Simulation summary

Task: estimate the r2SCAN+SOC result for the (001) surface of W6Ta5Ti (space group Immm) (20.3 Å slab).
Answer: work function Φ 4.91 eV

Q: What does DFT-HSE06 give for a film, in (11-20) orientation, of MoScC2 (thickness t ≈ 8 Å (ordered-cell indices), Hf substitution at the outermost Sc sites) (remark: doubtful)?
A: The work function Φ is 3.94 eV.

Q: What does r2SCAN+D3(BJ) give for a two-dimensional structure of NiI3 (space group R-3) (1-layer slab)?
A: The work function Φ is 5.95 eV.

Q: What does DFT (LDA) give for a neutral Mo vacancy (next to 5 S and 1 Te) in a sheet of Mo4S5Se2Te (36-atom cell) (remark: doubtful)?
A: The work function Φ is 5.16 eV.

Task: estimate the DFT-HSE06 result for the (010) surface of LaRh6In5 (space group Cmmm) (13.6 Å film).
Answer: work function Φ 4.51 eV

Q: What does HISS give for the (11-20) surface of Ga3CuSc2 (space group P3m1) (4.2 Å slab)?
A: The work function Φ is 4.24 eV.

Task: estimate the DFT-r2SCAN result for a film, in (010) orientation, of Pt2W (~8 Å thick).
Answer: work function Φ 5.18 eV

Q: What does DFT-HSE06 give for the (001) surface of SnZrHf (space group Pnma) (13.6 Å slab)?
A: The work function Φ is 3.17 eV.

Task: estimate the DFT (LDA) result for the (101) surface of Ti5Sb3 (space group I4/mcm) (12.0 Å slab).
Answer: work function Φ 3.96 eV

Q: What does PBEsol+SOC give for the (100) surface of InPt2U2 (space group P4/mbm) (11.5 Å slab) (remark: not the ground state)?
A: The work function Φ is 3.40 eV.

Q: What does DFT-r2SCAN give for the (110) surface of Ca2PtPd (space group Fm-3m) (4.9 Å film)?
A: The work function Φ is 2.99 eV.

Task: estimate the DFT-r2SCAN result for the (100) surface of Pt2HfSi2 (space group I4/mmm) (3.9 Å slab).
Answer: work function Φ 4.73 eV

Q: What does DFT-r2SCAN give for the (10-10) surface of Ti2C (space group P-3m1) (10.5 Å film)?
A: The work function Φ is 2.65 eV.

Task: estimate the DFT-PBEsol result for the (110) surface of Al2CuCo3 (space group P4mm) (5.9 Å slab).
Answer: work function Φ 4.77 eV

Q: What does DFT-PBEsol give for the (110) surface of AlYC (space group Cmcm) (16.2 Å slab)?
A: The work function Φ is 3.33 eV.

Q: What does OFR2 give for the (0001) surface of NbK2Cl6 (space group P-3m1) (11.3 Å slab)?
A: The work function Φ is 3.91 eV.